* clean Cu(110) surface, reaction aniline → NHPh* + H* (by N-H scission), 1.08 nm² cell: r²SCAN+rVV10 N-H distance at the transition state (a bond that the reaction breaks) 1.49 Å, lower bound on the transition state's imaginary frequency 1228 cm-1, zero-point correction to the transition-state energy (relative to the separated reactants) -0.26 eV